{"compound": "H_i point defect near the interface of a-HfO2 on a-In3GaZn2O8", "system": "7.0 Å from interface 2 in a-In3GaZn2O8, bonded to 1 O for q = +1 and to 2 In for q = -1", "method": "HSE", "remark": "one site in one model; one charge is only metastable; the glass itself may hold the carrier; its depth differs with its charge; this method missed its lab check", "thermodynamic transition level ε(+1/-1) relative to the valence band maximum of amorphous In3GaZn2O8 [eV]": 3.15, "separation between the amorphous In3GaZn2O8 conduction-band edge and the +1/-1 trap level, EC − Et [eV]": -0.88, "thermodynamic transition level ε(+1/-1) relative to the valence band maximum of amorphous HfO2 [eV]": 3.39, "separation between the amorphous HfO2 conduction-band edge and the +1/-1 trap level, EC − Et [eV]": 2.16}
{"compound": "an O vacancy near the interface of amorphous Al2O3 on amorphous In3GaZn2O8", "system": "2.8 Å into the amorphous In3GaZn2O8 from interface 2, at a site bonded to 1 Ga + 1 In + 1 Zn", "method": "TASK", "remark": "one site in one model; the glass itself may hold the carrier; includes a wider rearrangement of the stack; not converged with the cell's size; a lower structure may be missing; the same calculation in HSE06 missed its lab check", "thermodynamic transition level ε(+2/0) relative to the valence band maximum of amorphous In3GaZn2O8 [eV]": 1.90}